Computed values

- a Si vacancy near the interface of nitrided SiO2 on the polar faces of 4H-SiC, 3.8 Å into the 4H-SiC from interface 2, the C face, (000-1), of 4H-SiC against nitrided SiO2, at a site bonded to 4 C: HISS (remark: one site in one model; the defect moves or rebonds away from this site; the same calculation in HSE06 missed its lab check) effective correlation energy U (charge -1) 0.94 eV
- indium monophosphide [No. 216], Cu_i at the In core of the perfect 60° dislocation, Burgers vector 1/2⟨110⟩, line along ⟨110⟩, glide plane (111), core structure: glide set, with a 5/7 ring and a single period, one defect per 16.7 Å of line: HSE06 on r²SCAN geometries (remark: the same calculation in r2SCAN missed its lab check in Si; includes the potential of a charged line, which depends on the cell) binding energy to the dislocation (positive if they attract, charge +1) 0.08 eV
- shorted MIM capacitor with a wurtzite AlN(0001) dielectric and Pd(001) electrodes, 8 cation planes thick, fcc Pd strained to fit the film, abrupt single-domain model: PBEsol on r²SCAN+rVV10 geometries (remark: the same calculation in r2SCAN+rVV10 missed its lab check; includes any change in the interface's bonding) change in the electron barrier on polarization switching (pointing away from the electrode minus toward it) 0.45 eV
- bare Si(100), with buckled dimers (p(2×2)), band of the antisymmetric deformation of CH3 bonded to N (mixed with the antisymmetric deformation of CH3 bonded to C; scissor of CH2 bonded to C and N; 10 modes per cell) at the reacting site after the step Hf(NEtMe)4 → Hf(NEtMe)3* + NEtMe*, 1.2 nm² cell: r²SCAN+rVV10 (remark: not checked against measurements; the product may have lower forms) infrared intensity (per cell, field normal to the surface) 16 km/mol
- free-standing ZrO2 slab (parent phase: polar orthorhombic Pca21, orientation: (001), cation layers: 6), polar axis c, with 2 NH3 taken up on each face per 27 Å² cell, faces named by its polarization as cut: r²SCAN+rVV10 (remark: not checked against measurements; the film left that phase as it relaxed, and what it became depends on the search) excess stress per face perpendicular to the cell's 5.06 Å edge (positive if tensile) -3.44 N/m, magnitude of the shear excess stress per face along the cell's 5.06 Å edge 0.01 N/m
- bare Co(0001) surface, surface Co atom (bonded to 9 Co, and to Al of the adsorbate; level with the adsorbate-free surface's top heavy atom; one of 3 alike) beside reacted AlHMe2 (split into CH3Al (on Co), H (on Co) and CH3 (on Co)), coverage 1.19 per nm²: r²SCAN ΔSCF on r²SCAN+rVV10 geometries (remark: its lab check passed, but had no case like this; other products may be lower; about the mean of a spin-split line) core-level Co 2p3/2 binding-energy shift (relative to the substrate's own line) -0.02 eV, initial-state part of the Co 2p3/2 shift (relative to the substrate's own line) -0.09 eV, final-state (screening) part of the Co 2p3/2 shift (relative to the substrate's own line) 0.07 eV
- Ru substituting for Sc at the Σ11 (113)[1-10] symmetric tilt grain boundary of L1₂ Al3Sc, 0.9 solute atoms per nm²: r2SCAN (remark: not checked against measurements) segregation energy from the same sort of site in bulk Al3Sc (negative if bound) (most stable site) -1.17 eV
- amorphous In-Ga mixed oxide with a molar In-to-Ga ratio of 2:1, O atom (bonded to 2 In and 1 Ga; 2.59 Å from the defect) at an O vacancy holding one H (charge +1; as H on metal; the missing O was bonded to 2 In and 1 Ga; nearest metals Ga at 1.9 Å, In at 2.1 Å, In at 2.4 Å, Ga at 3.0 Å and In at 3.1 Å): r2SCAN (remark: not checked against measurements; a learned potential made the glass; without the cell's charged background, about 0.2 eV higher per unit of positive charge; with the core hole its sign may differ) initial-state O 1s binding-energy shift (relative to its element's mean in the defect-free film) -0.12 eV, initial-state O 1s binding-energy shift (relative to the same atom without the defect) 0.30 eV
- Si2N2O (amorphous, surface groups per nm²: 1.7 NH2, 3.4 OH, 3.4 NH), etch step (*N)(*O)2Si(NH2) + HF(g) + H2O(g) → (*O)2SiF(NH2) + *NH + H2O(g) (HF breaking the Si-N back bond, with H2O as the proton's relay), at the Si that starts bonded to O at 1.63, O at 1.64, N at 1.71 and N at 1.72 Å, whose 1.72 Å bond breaks, 1.18 nm² cell: RPBE//r²SCAN+rVV10 (remark: not checked against measurements; one patch of a glass that a learned potential made; one site of one small amorphous model; the surface is metastable, as it has a lower form) co-adsorption energy of both molecules before reaction (negative if bound) -0.90 eV
- fluorinated monoclinic HfO2(-111), with 18.3 F per nm², Co atom (bonded to 7 C) of intact adsorbed CoCp(CO)2, coverage 0.76 per nm²: PBEsol ΔSCF on r²SCAN+rVV10 geometries (remark: its lab check passed, but had no case like this; the surface is metastable, as it has a lower form; its calibration, in a metal, may not carry over; a bond of the surface opens; less sure for a transition metal in a compound) core-level Co 2p3/2 binding energy (from the vacuum level of the adsorbate-free surface, calibrated to one measured line) 786.79 eV
- slab model of the antipolar orthorhombic Pbca Hf0.5Zr0.5O2 (211) surface (free-standing, 5 cation layers), indexed on a 10.0 × 5.2 × 5.1 Å cell, Hf and Zr in alternate planes, at +3% biaxial strain, bare: r²SCAN+rVV10 (remark: this method missed its lab check; it may have no barrier to the lower form; only metastable) change from the bulk in the spacing between cation layers 1 and 2 (counted from the face with the higher vacuum level) -0.3 %, change from the bulk in the spacing between cation layers 2 and 3 (counted from the face with the higher vacuum level) -1.7 %, change from the bulk in the spacing between cation layers 3 and 4 (counted from the face with the higher vacuum level) -1.7 %, change from the bulk in the spacing between cation layers 4 and 5 (counted from the face with the higher vacuum level) -0.2 %
- N2H4* → 2 NH2* step on Mo(110) bearing an adlayer of 7.1 CO/nm², 1.12 nm² cell: optB88-vdW//rev-vdW-DF2 (remark: the same calculation in rev-vdW-DF2 missed its lab check on clean surfaces' barriers; any barrier to entering the layer is left out) energy of the transition state relative to the gas-phase reactant -1.78 eV
- clean aluminum (111) surface, ordered monolayer of the alkyne C10H18 (R-C≡CH → RCC* + ½ H2, R = octyl), 4.15 molecules per nm², 2 per cell: rev-vdW-DF2 (remark: this kind of calculation missed its lab check; such changes were mostly too negative; a thicker slab binds a little more weakly) change in work function on coating -1.22 eV
- bare tetragonal SrTiO3(001), TiO2-ended, ordered monolayer of the thiol C12H26S (R-SH → RS* + H*, R = dodecyl, H* on a surface anion): r²SCAN+rVV10 on rev-vdW-DF2 geometries (remark: this kind of calculation missed its lab check; at one density or more, protons moved, so the layer isn't quite the equation's product) packing density with the lowest energy per molecule (out of 3.3 and 4.95) 4.95 molecules/nm²
- reaction Ru(MeCp)2* → Ru(MeCp)* + (MeCp)* on Ru(0001) precovered with 7.5 O per nm², 1.59 nm² cell: optB88-vdW//rev-vdW-DF2 (remark: the same calculation in rev-vdW-DF2 missed its lab check on clean surfaces' barriers; DFT didn't follow the whole path) activation barrier from the adsorbed reactant 1.75 eV, energy of the transition state relative to the gas-phase reactant 0.33 eV
- Zn_4 on θ-TaN(0001) terminated by 1 ML NH at the next N sites, lowest heaped or upright form: PBEsol (remark: an idealized termination) shortest Zn-Zn distance within the cluster 2.56 Å, shortest distance to a surface N atom 2.11 Å, net Bader charge on the cluster 0.37 e, net Hirshfeld spin moment on the cluster 0.0 μB, adhesion energy against the free cluster frozen in this shape (positive if bound) 0.52 eV
- wurtzite zinc monoxide [No. 186], N-Li pair (N_O–Li_i), charge +1, spin 1/2, about Cs symmetry, nucleus: Zn with 3 O at 1.97 to 2.00 Å and 1 N at 1.98 Å, 1.98 Å from the atom with the most spin: HSE06 (remark: the isotropic part lacks core polarization) isotropic ⁶⁷Zn hyperfine coupling a -10.2 MHz, axial ⁶⁷Zn hyperfine coupling b (A∥ = a + 2b) 3.62 MHz
- hydroxylated (101) face of α-cristobalite SiO2 with 4.9 OH nm⁻² present as single silanols, band of the C-C stretch of CH3 bonded to C (the lower in wavenumber of 2 such; 3 modes per cell) at the reacting site after the step O-H* + Hf(OiPr)4 → O-Hf(OiPr)3* + iPrOH, 1.6 nm² cell: r²SCAN+rVV10 (remark: the product may have lower forms) mean length of the stretching bonds 1.519 Å, Cartesian force constant between the bond's two atoms (along the bond) 18.3 eV/Å², share of the named motion in the band 54 %
- a free-standing (110) film of 6 cation layers cut from rutile (P42/mnm) GeO2, 2×1 cell, bare, doped with 2 Al for Ge and 1 O vacancy per 36 Å² cell, dopants in the middle layers: r²SCAN+rVV10 (remark: not checked against measurements) mean change on doping in the bond vectors of cation layer 1 (counted from the surface, mean of both faces) 0.03 Å, mean change on doping in the bond vectors of cation layer 2 (counted from the surface, mean of both faces) 0.04 Å, mean change on doping in the bond vectors of cation layer 3 (counted from the surface, mean of both faces) 0.26 Å
- gaseous GaH2(OH2), name: aquadihydridogallium: binary-encounter-Bethe (BEB) theory on G0W0 levels//ωB97X-D3(BJ) (remark: this method missed its lab check) peak total electron-impact ionization cross section 7.11 Å²
- elementary step CHCOH* + * → CCOH* + H* on Ir(100): r²SCAN+rVV10//rev-vdW-DF2 (remark: not checked against measurements) reaction energy (each species adsorbed separately) 0.32 eV
- Rh(111) with 1.0 F per nm² on its terrace, etch step *RhF3 + *F → RhF4(g) (the Rh is an adatom, and takes F from the terrace), 0.99 nm² cell: r²SCAN+rVV10 (remark: not checked against measurements; r2SCAN+rVV10's magnetism here may be an artefact; the initial surface has a lower form; the open-shell product is less sure) reaction energy (to the separated products) 3.98 eV
- transition state for hydrogen diffusion into ferromagnetic nickel(100), 1.8 H atoms/nm², between its most stable site on the surface and that up to 2.15 Å deep: rev-vdW-DF2 largest displacement of a host atom 0.35 Å, strain energy of the host lattice 0.31 eV
- polar Pca2_1 ZrO2(001) slab between the Ti faces of two TiN(111) electrodes shorted together, 8 cation planes thick, rock-salt TiN strained to fit the film, abrupt single-domain model, polarization counted from cubic fluorite, with 1/2 O added and 1/2 H added for each outermost cation at its top interface, polarized away from the top interface: r²SCAN+rVV10 (remark: not checked against measurements) out-of-plane strain in the film's middle (relative to the bulk at the same in-plane lattice) 0.2 %, mean out-of-plane polar cation-anion offset in the bulk 0.29 Å
- reaction Cu(hfac)(vtms)* → Cu(CF3C(O)CC(CF3)O)(vtms)* + H* on Al-terminated θ-CuAl2(001) precovered with 15.9 Al per nm², 1.83 nm² cell, hfac: hexafluoroacetylacetonate, vtms: vinyltrimethylsilane, SiC5H12: r²SCAN+rVV10//rev-vdW-DF2 (remark: the same calculation in rev-vdW-DF2 missed its lab check on clean surfaces' barriers; the barrier may be far too high, as the path may not begin at the reactant's lowest pose) energy of the transition state relative to the gas-phase reactant -0.58 eV
- amorphous In-Ga-Zn-O (In:Ga:Zn = 4:1:1), O atom (bonded to 4 In; to 3 In without the defect; 3.14 Å from the defect) at interstitial H (charge +1; as a hydroxyl; nearest metals Ga at 2.7 Å, In at 2.7 Å, In at 2.8 Å, In at 2.9 Å and In at 3.0 Å): HSE06 on r²SCAN geometries (remark: such values missed their lab check; a learned potential made the glass; includes a lasting rearrangement of the glass) quadrupole coupling C_Q of ¹⁷O 2.58 MHz
- amorphous In-Zn mixed oxide with a molar In-to-Zn ratio of 1:2, O atom (bonded to 1 In and 3 Zn; to 4 Zn without the defect; 2.26 Å from the defect) at an O vacancy (charge +2; the missing O was bonded to 2 In and 1 Zn; nearest metals In at 2.1 Å, Zn at 2.2 Å, In at 2.3 Å, Zn at 2.6 Å and Zn at 3.2 Å): r2SCAN (remark: not checked against measurements; a learned potential made the glass; without the cell's charged background, about 0.2 eV higher per unit of positive charge; with the core hole its sign may differ) initial-state O 1s binding-energy shift (relative to its element's mean in the defect-free film) 0.22 eV, initial-state O 1s binding-energy shift (relative to the same atom without the defect) 0.12 eV
- gaseous Fe(CO)3, name: tricarbonyliron: binary-encounter-Bethe (BEB) theory on G0W0 levels//ωB97X-D3(BJ) (remark: not checked against measurements) total electron-impact ionization cross section at 50 eV 11.9 Å², total electron-impact ionization cross section at 70 eV 13.3 Å², total electron-impact ionization cross section at 100 eV 13.7 Å², total electron-impact ionization cross section at 200 eV 12.1 Å², total electron-impact ionization cross section at 500 eV 7.81 Å², total electron-impact ionization cross section at 1000 eV 4.95 Å²
- H_O in a-SnZnO (Sn:Zn = 1:1), charge -1, with H bonded to Zn at 1.62 Å, Sn at 1.85 Å, and 2.56 Å from the nearest O: r2SCAN (remark: a learned potential made the glass; this method's wavenumbers just missed their lab check) highest harmonic wavenumber of H 1790 cm-1, Bader charge of H -0.41 e
- cubic Y2O3 [Ia-3], Si on Y's site, charge +2, spin 1/2, on the Y site with 6 O at a mean 2.28 Å, about C1 symmetry, nucleus: O with 1 Si at 1.68 Å and 3 Y at 2.53 to 2.79 Å, 2.92 Å from the atom with the most spin: r²SCAN on HSE06 geometries quadrupole coupling eQVzz/h of ¹⁷O -3.82 MHz, net spin on the atom (in its Voronoi cell) 0.035 electrons
- amorphous In-Ga mixed oxide with a molar In-to-Ga ratio of 1:5, O atom (bonded to 2 In and 2 Ga at 1.93 to 2.40 Å), defect-free, quenched sample 7: LAK on r²SCAN geometries (remark: such values missed their lab check; a learned potential made the glass; the sign means little, as η is near 1) quadrupole coupling C_Q of ¹⁷O -2.56 MHz
- bare α-Al2O3(0001), reaction Ta(NMe2)5 → Ta(NMe2)4* + NMe2* (dissociative adsorption), 1.37 nm² cell: rev-vdW-DF2//r²SCAN+rVV10 (remark: r2SCAN+rVV10 missed its lab check on barriers) activation barrier (from the adsorbed state) 0.28 eV, transition-state energy (relative to the separated reactants) -2.15 eV, reverse barrier 1.56 eV, overall barrier (largest rise from any state to a later one) 0.28 eV